DFT results

crystal & space group & theory & result \\
\hline
Ba₂AuZnN (barium gold zinc nitride) & P2₁/m & r²SCAN+rVV10 & zz component of the Zn electric-field-gradient tensor in its principal axis system -13.6 ×10²¹ V/m²; electric field gradient asymmetry η at the zinc nucleus 0.70; absolute value of the nuclear quadrupole coupling constant of zinc 40.1 MHz; highest nuclear quadrupole resonance frequency of zinc 11.1 MHz; zz component of the N electric-field-gradient tensor in its principal axis system 1.88 ×10²¹ V/m²; electric field gradient asymmetry η at the nitrogen nucleus 0.30 \\
NaTl₂MoF₆ (sodium thallium molybdenum fluoride) & Fm3̄m & r²SCAN+U & zz component of the Na electric-field-gradient tensor in its principal axis system 0.00 ×10²¹ V/m²; zz component of the Tl electric-field-gradient tensor in its principal axis system 0.00 ×10²¹ V/m²; zz component of the Mo electric-field-gradient tensor in its principal axis system 0.00 ×10²¹ V/m²; zz component of the F electric-field-gradient tensor in its principal axis system 6.19 ×10²¹ V/m²; electric field gradient asymmetry η at the fluorine nucleus 0.00 \\
Zr-Ir-Zn compound Zr₅Ir₆Zn & Immm & r2SCAN & zz component of the Zn electric-field-gradient tensor in its principal axis system -0.76 ×10²¹ V/m²; electric field gradient asymmetry η at the zinc nucleus 0.31; absolute value of the nuclear quadrupole coupling constant of zinc 2.23 MHz; highest nuclear quadrupole resonance frequency of zinc 0.657 MHz \\
Sr-Ni-Ir compound SrNi₂Ir & R3̄m & r2SCAN & zz component of the Sr electric-field-gradient tensor in its principal axis system -10.1 ×10²¹ V/m²; electric field gradient asymmetry η at the strontium nucleus 0.00; absolute value of the nuclear quadrupole coupling constant of strontium 74.6 MHz; highest nuclear quadrupole resonance frequency of strontium 12.4 MHz; zz component of the Ni electric-field-gradient tensor in its principal axis system -0.82 ×10²¹ V/m²; electric field gradient asymmetry η at the nickel nucleus 0.00 \\
Na2LiPuBr6 & R3 & r²SCAN+U & zz component of the Li electric-field-gradient tensor in its principal axis system 0.007 ×10²¹ V/m²; electric field gradient asymmetry η at the lithium nucleus 0.96; absolute value of the nuclear quadrupole coupling constant of lithium 0.0069 MHz; highest nuclear quadrupole resonance frequency of lithium 0.0039 MHz \\
Ba₃CaSb₂O₆ & P3̄m1 & r2SCAN & zz component of the Ca electric-field-gradient tensor in its principal axis system -0.57 ×10²¹ V/m²; electric field gradient asymmetry η at the calcium nucleus 0.00; absolute value of the nuclear quadrupole coupling constant of calcium 0.561 MHz; highest nuclear quadrupole resonance frequency of calcium 0.120 MHz; zz component of the Sb electric-field-gradient tensor in its principal axis system -20.8 ×10²¹ V/m²; electric field gradient asymmetry η at the antimony nucleus 0.00 \\
RbAgMoO₄ (rubidium silver molybdenum oxide) & P2₁/m & r2SCAN & zz component of the Mo electric-field-gradient tensor in its principal axis system 2.15 ×10²¹ V/m²; electric field gradient asymmetry η at the molybdenum nucleus 0.98; absolute value of the nuclear quadrupole coupling constant of molybdenum 1.15 MHz; highest nuclear quadrupole resonance frequency of molybdenum 0.304 MHz \\
BaNi8As4 & I4/m & r2SCAN & zz component of the Ba electric-field-gradient tensor in its principal axis system 11.2 ×10²¹ V/m²; electric field gradient asymmetry η at the barium nucleus 0.00; absolute value of the nuclear quadrupole coupling constant of barium 63.7 MHz; highest nuclear quadrupole resonance frequency of barium 31.9 MHz; zz component of the As electric-field-gradient tensor in its principal axis system -4.81 ×10²¹ V/m²; electric field gradient asymmetry η at the arsenic nucleus 0.89 \\
V₂CS & R3̄m & r2SCAN & zz component of the S electric-field-gradient tensor in its principal axis system 3.30 ×10²¹ V/m²; electric field gradient asymmetry η at the sulfur nucleus 0.00; absolute value of the nuclear quadrupole coupling constant of sulfur 5.55 MHz; highest nuclear quadrupole resonance frequency of sulfur 2.77 MHz \\
Hf-Ru-Ga compound Hf₆Ru₇Ga₁₆ & Fm3̄m & r2SCAN & zz component of the Hf electric-field-gradient tensor in its principal axis system 21.1 ×10²¹ V/m²; electric field gradient asymmetry η at the hafnium nucleus 0.00; absolute value of the nuclear quadrupole coupling constant of hafnium 1721 MHz; highest nuclear quadrupole resonance frequency of hafnium 369 MHz \\
Ba₂Sr₃As₄ (barium strontium arsenide) & P2₁/c & r²SCAN+rVV10 & zz component of the Ba electric-field-gradient tensor in its principal axis system -10.3 ×10²¹ V/m²; electric field gradient asymmetry η at the barium nucleus 0.51; absolute value of the nuclear quadrupole coupling constant of barium 59.0 MHz; highest nuclear quadrupole resonance frequency of barium 30.7 MHz \\
SnV3S6 & P63/mcm & r2SCAN & zz component of the Sn electric-field-gradient tensor in its principal axis system -2.61 ×10²¹ V/m²; electric field gradient asymmetry η at the tin nucleus 0.15; zz component of the S electric-field-gradient tensor in its principal axis system 2.57 ×10²¹ V/m²; electric field gradient asymmetry η at the sulfur nucleus 0.89; absolute value of the nuclear quadrupole coupling constant of sulfur 4.31 MHz; highest nuclear quadrupole resonance frequency of sulfur 2.42 MHz \\